First-principles data

single Zr atom adsorbed at the B step edge (triangular microfacet) of Pd(111) by transition-state theory on r2SCAN+rVV10 with PBEsol's prefactor (remark: this method missed its lab check on barriers; the adatom is metastable, as it's lower once it enters or rearranges the surface; the program warned about an electronic state; the slab's magnetism may be an artefact; the prefactor is assumed, and may be tenfold off; only a scale, as the barrier is under 3 kT) -> Γex per path for step descent at 25 °C 1.7e+12 s⁻¹, Γex per path for step descent at 100 °C 1.9e+12 s⁻¹, Γex per path for step descent at 250 °C 2.1e+12 s⁻¹, Γex per path for step descent at 400 °C 2.3e+12 s⁻¹
single Ti atom adsorbed at the B step edge (triangular microfacet) of Al(111) by transition-state theory on PBEsol with r2SCAN+rVV10's prefactor (remark: the same calculation in r2SCAN+rVV10 missed its lab check on barriers; the adatom is metastable, as it's lower once it enters or rearranges the surface; functionals disagree on its spin; the prefactor is assumed, and may be tenfold off; only a scale, as the barrier is under 3 kT) -> Γex per path for step descent at 25 °C 2.6e+11 s⁻¹, Γex per path for step descent at 100 °C 4.2e+11 s⁻¹, Γex per path for step descent at 250 °C 7.2e+11 s⁻¹, Γex per path for step descent at 400 °C 9.8e+11 s⁻¹
a single Ta adatom at an A step (with a square microfacet) of Cu(111) by transition-state theory on PBEsol with r2SCAN+rVV10's prefactor (remark: the same calculation in r2SCAN+rVV10 missed its lab check on barriers; the adatom is metastable, as it's lower once it enters or rearranges the surface; functionals disagree on its spin; the prefactor is assumed, and may be tenfold off; only a scale, as the barrier is under 3 kT) -> Γex per path for step descent at 25 °C 1.4e+12 s⁻¹, Γex per path for step descent at 100 °C 1.4e+12 s⁻¹, Γex per path for step descent at 250 °C 1.5e+12 s⁻¹, Γex per path for step descent at 400 °C 1.5e+12 s⁻¹